DFT results

At the GGA-PBEsol level, neutral V_Ir (site 3 of 3) in WIr₂Rh [Amm2, no. 38] (simulation box of 32 atoms) shows a N(E) within ~0.4 eV of EF of 0.613 states/eV per atom.
According to r2SCAN+SOC, Ga substituting for Pt (site 1 of 3) in PtPdSi [Pm] (1 in 12) has a N(E) within ~0.4 eV of EF of 0.169 states/eV per atom.
At the HSE12 level, neutral Hᵢ in Sr₂Mg₅Si₃ [P4mm, no. 99] (simulation box of 30 atoms) shows a N(E) within ~0.4 eV of EF of 0.159 states/eV per atom.
At the HSE06 hybrid DFT level, In3GaAs4 [Pm-3m] shows a N(E) within ~0.4 eV of EF of 0.433 states/eV per atom.
According to r2SCAN meta-GGA, Zn_Si (next to 5 Ir and 4 Ta) in TaIrSi [P2₁/m, no. 11] (substitution level 1/12) has a N(E) within ~0.4 eV of EF of 0.388 states/eV per atom.
At the GGA-PBEsol level, Li substituting for Zn (site 1 of 2) in Ti12AgZn3 [P4/mmm] (1 in 6) shows a N(E) within ~0.4 eV of EF of 1.348 states/eV per atom.
According to GGA-PBEsol, Mn₂CuCoSe₄ [P4̄2m, no. 111] (remark: doubtful) has a N(E) within ~0.4 eV of EF of 0.579 states/eV per atom, a spin polarisation of the electronic states near the Fermi level of 56.40 %, a maximum spin magnetic moment on a single atom of 3.538 μB, a magnetocrystalline anisotropy energy E_MCA (positive favors an easy axis) of 0.073 meV per atom, an E_MCA/V (easy axis positive) of 0.557 MJ/m³ and an orbital magnetic moment of the most magnetic element of 0.019 μB.
At the SG4 level, neutral V_In in InNiSb [F4̄3m, no. 216] (simulation box of 24 atoms) (remark: doubtful) shows a N(E) within ~0.4 eV of EF of 0.422 states/eV per atom.
According to GGA-PBEsol, Ga substituting for Si (4-fold site) in CoNi2Si6 [C2/m] (1 in 24) has a N(E) within ~0.4 eV of EF of 0.180 states/eV per atom.
According to GGA-PBEsol, As_Ge in Hf₃Zr₂Ge₃ [P6₃/mcm, no. 193] (substitution level 1/12) has a N(E) within ~0.4 eV of EF of 0.525 states/eV per atom.
According to r2SCAN+D3(BJ)-ATM, neutral Agᵢ in Ag₆TeO₈ [R3̄, no. 148] (simulation box of 30 atoms) has a N(E) within ~0.4 eV of EF of 0.320 states/eV per atom.
According to GGA-PBEsol, Co_Pd (next to 12 Pd) in CaPd₇ [Fm3̄m, no. 225] (substitution level 1/28) has a N(E) within ~0.4 eV of EF of 1.107 states/eV per atom and a maximum spin magnetic moment on a single atom of 2.175 μB.
At the DFT-LDA level, Si_C in MgScZr₂C [P4/mmm, no. 123] (substitution level 1/6) shows a N(E) within ~0.4 eV of EF of 0.786 states/eV per atom.
At the BEEF-vdW level, neutral Si_Cr in LaCr₂Si₂C [P4/mmm, no. 123] (simulation box of 24 atoms) shows a N(E) within ~0.4 eV of EF of 0.641 states/eV per atom, a spin polarisation of the electronic states near the Fermi level of 4.86 %, a net spin magnetic moment per cell of 3.874 μB and a maximum spin magnetic moment on a single atom of 0.862 μB.
According to DFT-LDA, Sr_Ba in BaPt₂In [P6₃/mmc, no. 194] (substitution level 1/8) (remark: doubtful) has a N(E) within ~0.4 eV of EF of 0.408 states/eV per atom.
According to HSE06 hybrid DFT, MgRhNiIn [F-43m] has a N(E) within ~0.4 eV of EF of 0.323 states/eV per atom.
According to r2SCAN+rVV10, neutral V_Al in Pt₂CuAl₂ [P4/mbm, no. 127] (simulation box of 30 atoms) has a N(E) within ~0.4 eV of EF of 0.243 states/eV per atom.
At the HSE06 hybrid DFT level, V₇Ni [I4/mmm, no. 139] shows a N(E) within ~0.4 eV of EF of 0.749 states/eV per atom.
At the BEEF-vdW level, Co6BSn2 [Fm-3m] shows a N(E) within ~0.4 eV of EF of 1.171 states/eV per atom, a spin polarisation of the electronic states near the Fermi level of -38.29 % and a maximum spin magnetic moment on a single atom of 0.589 μB.
According to HSEsol, MgRu2B2 [P4/mbm] has a N(E) within ~0.4 eV of EF of 0.225 states/eV per atom.
At the r2SCAN+D3(BJ) level, a neutral Zr-on-Rh antisite (site 4 of 5) in ScZr3Rh12 [P4/mmm] (32-atom cell) shows a N(E) within ~0.4 eV of EF of 0.745 states/eV per atom.
According to TM, Ru_Pt in L12 MnPt₃ (substitution level 1/24) (remark: doubtful) has a N(E) within ~0.4 eV of EF of 0.798 states/eV per atom, a spin polarisation of the electronic states near the Fermi level of 26.77 %, a net spin magnetic moment per cell of 32.27 μB and a maximum spin magnetic moment on a single atom of 3.810 μB.
At the HISS level, Co₃CuAu₅In₆ [P31m, no. 157] (middle dopant–dopant configuration) shows a N(E) within ~0.4 eV of EF of 0.213 states/eV per atom, a spin polarisation of the electronic states near the Fermi level of -14.22 % and a maximum spin magnetic moment on a single atom of 1.999 μB.
At the WC level, CaCd₃Zn₂N₂As₂ [Pm, no. 6] shows a N(E) within ~0.4 eV of EF of 0.129 states/eV per atom.
According to HSE06 hybrid DFT, Y_Ti in Ti₂C (dititanium carbide) [Fd3̄m, no. 227] (dopant: Y, 12.5%) has a N(E) within ~0.4 eV of EF of 0.407 states/eV per atom.
According to r2SCAN+SOC, Sb substituting for Si in Ba2Ga3Si [P-6m2] (1 in 4) has a N(E) within ~0.4 eV of EF of 0.453 states/eV per atom.
According to r2SCAN+SOC, neutral In_Pd in Zr₂PtPdCu₂In₂ [P4̄m2, no. 115] (simulation box of 32 atoms) has a N(E) within ~0.4 eV of EF of 0.293 states/eV per atom.
At the r2SCAN meta-GGA level, neutral V_Co in TiRuCoGe [F4̄3m, no. 216] (simulation box of 32 atoms) (remark: doubtful) shows a N(E) within ~0.4 eV of EF of 0.350 states/eV per atom, a spin polarisation of the electronic states near the Fermi level of 69.65 %, a net spin magnetic moment per cell of 5.095 μB and a maximum spin magnetic moment on a single atom of 1.157 μB.
At the r2SCAN+SOC level, neutral Cᵢ in La₃Cu₄P₄ [Immm, no. 71] (simulation box of 33 atoms) shows a N(E) within ~0.4 eV of EF of 0.317 states/eV per atom.
According to GAM, C_N (next to 3 Hf and 3 Mo) in HfZr₂MoN₄ [P3m1, no. 156] (substitution level 1/16) has a N(E) within ~0.4 eV of EF of 0.513 states/eV per atom.
At the HSE06 hybrid DFT level, Ti_Y in YCo₂Ga₂ [Cmme, no. 67] (substitution level 1/6) shows a N(E) within ~0.4 eV of EF of 0.426 states/eV per atom.
At the r2SCAN meta-GGA level, neutral V_Ta (next to 3 Ag, 9 Co and 4 Ta) in Ta₄Co₇Ag [R3̄m, no. 166] (simulation box of 36 atoms) shows a N(E) within ~0.4 eV of EF of 1.026 states/eV per atom, a spin polarisation of the electronic states near the Fermi level of -6.59 % and a maximum spin magnetic moment on a single atom of 1.701 μB.